First-principles data

HSE06 hybrid DFT predicts that a free-standing 2D crystal of MgP2SnS6 has an ionization potential of 6.17 eV.
HSE06@PBE gives a free-standing 2D crystal of ordered Sn0.5Ge0.5Se [Pmc21] (N = 2 layers) (remark: doubtful) an ionization potential of 5.01 eV.
DFT (PBEsol) predicts that cubic strontium difluoride(111) [Fm-3m] (slab thickness = 10.0 Å) has an ionization potential of 7.76 eV. As measured, SrF2 (Fm-3m) has an ionisation energy of 10.96 eV (printed as work function, Fermi energy plus half the gap).
HSE06 hybrid DFT gives the (001) surface plane of Si (elemental silicon) [C2/m] (11.1-Å-thick slab passivated with hydrogen) an ionization potential of 5.43 eV.
DFT (PBEsol) predicts that CdPbSSe(11-20) [R3m] (slab thickness = 4.1 Å) has an ionization potential of 5.12 eV.
DFT-LDA gives wurtzite gallium monoarsenide(10-10) [P63mc] (slab thickness = 6.9 Å) an ionization potential of 5.16 eV. Experimentally, GaAs (F-43m) has an ionisation energy of 5.4 eV.
PBE+D3(BJ) gives a free-standing 2D crystal of HfSe2 (hafnium(IV) selenide) [P63/mmc] (N = 4 layers) an ionization potential of 5.75 eV.
HSE06 hybrid DFT predicts that SnSi2(11-20) [P-3m1] (4.1-Å-thick slab passivated with hydrogen) has an ionization potential of 5.53 eV.
r2SCAN meta-GGA gives the (110) surface of YScN2 [P4/mmm] (14.2 Å film) an ionization potential of 3.34 eV.
PBE0@PBE predicts that beta-NaFeO2-type lithium gallium disulfide(010) (slab thickness = 15.8 Å) has an ionization potential of 7.51 eV.
rev-vdW-DF2 predicts that a sheet of BiSbSeTe2 [R3m] (1 layer) (remark: doubtful) has an ionization potential of 5.34 eV.
r2SCAN meta-GGA predicts that the (11-20) surface of Cd2HgS2Te [P3m1] (6.4 Å film) has an ionization potential of 5.78 eV.
PBE0@PBE gives a free-standing 2D crystal of BiSbI6 an ionization potential of 7.14 eV.
DFT (PBE) predicts that a free-standing 2D crystal of ordered W0.5Mo0.5Se2 has an ionization potential of 5.15 eV.
DFT (PBE) gives the (100) surface of HfSnO4 [Cmmm] (10.2 Å film) an ionization potential of 7.24 eV.
r2SCAN meta-GGA gives the (010) surface of Pb4SnS5 [Immm] (8.7 Å film) an ionization potential of 4.37 eV.
r2SCAN+rVV10 gives a free-standing 2D crystal of ZnCl2 (zinc(II) chloride) [R-3m] (1 monolayer) an ionization potential of 8.19 eV.
DFT-LDA predicts that the (100) surface of Ga2AlSb3 [Imm2] (6.6 Å film) has an ionization potential of 4.80 eV.
r2SCAN meta-GGA gives chalcopyrite copper aluminium disulphide(110) (slab thickness = 7.4 Å) an ionization potential of 5.62 eV.
PBE+D3(BJ) gives Ga2AlSbAs2(010) [Imm2] (slab thickness = 8.3 Å) an ionization potential of 4.76 eV.
HSE06@PBE gives a free-standing 2D crystal of Li2ReCl6 [R-3] (N = 2 layers) an ionization potential of 7.45 eV.
PBE+D4 gives the (100) surface of CsSrBr3 [Pnma] (12.6 Å film) an ionization potential of 6.60 eV.
rSCAN gives GaAlAsSb(11-20) [P3m1] (slab thickness = 8.4 Å) an ionization potential of 5.33 eV.
r2SCAN meta-GGA gives the (010) surface plane of Cu2GeSe3 (copper germanium selenide) [Cc] (slab thickness = 17.9 Å) an ionization potential of 4.90 eV.